LaSH (space group P4/nmm), (100)-oriented surface, t_film = 16.3 Å / HSE06@PBE / ionization potential 4.2 eV
diamond-cubic Ge (space group Fd-3m), (311) surface, 5.2 Å film, hydrogen-capped / GGA-PBEsol / ionization potential 5.1 eV
HgZnF₄, thin film exposing the (100) face, film thickness ca. 10 Å, Miller indices {110} in the underlying tetragonal lattice, H substitution at the outermost F positions / WC / ionization potential 5.6 eV
GeSiO4 (space group P21/c), (001) surface, 4.7 Å film / HSE06@PBE / ionization potential 8.7 eV
CdZnS₂ (space group P3m1), (112̄0)-oriented surface, t_film = 7.9 Å / PBE+D3(BJ) / ionization potential 6.1 eV
AlGa₃N₄ (space group Cm), (010)-oriented surface, t_film = 6.3 Å / LDA / ionization potential 6.1 eV
MgZnSe₂ (space group P3m1), (112̄0)-oriented surface, t_film = 8.2 Å / GGA-PBEsol / ionization potential 6.1 eV
wurtzite indium antimonide, (112̄0)-oriented surface, t_film = 4.7 Å / GGA-PBEsol / ionization potential 4.9 eV [observed: InSb (F-43m): ionisation energy 4.8 eV (photoemission threshold)]
TiGeO4 (space group Cmmm), (010) surface, 9.6 Å film / WC / ionization potential 7.4 eV
Pb₄SnSe₅ (space group R3̄m), (010)-oriented surface, t_film = 8.6 Å / HSE / ionization potential 4.8 eV
CdHgTe2 (space group P3m1), (11-20) surface, 9.2 Å film / r²SCAN / ionization potential 5.5 eV
gallium antimonide, (110)-oriented surface, t_film = 11.0 Å / GGA-PBE / ionization potential 4.5 eV [observed: ionisation energy 4.76 eV (single crystal, (110) face, photoelectric threshold)]
gallium phosphide, thin film exposing the (101̄0) face, ca. 10 Å thick, outermost phosphorus exchanged for arsenic / GGA-PBEsol / ionization potential 4.8 eV
TlGaAlP₃ (space group Imm2), (010)-oriented surface, t_film = 6.0 Å / r2SCAN+D3(BJ) / ionization potential 5.4 eV
fluorite-type strontium fluoride, (111)-oriented surface, t_film = 6.8 Å / PBEsol+D3(BJ) / ionization potential 7.7 eV [observed: SrF2 (Fm-3m): ionisation energy 10.96 eV (printed as work function, Fermi energy plus half the gap)]
Mo₂Te₃S (space group Cm), isolated sheet, thickness of 2 layers / LDA (remark: doubtful) / ionization potential 5.5 eV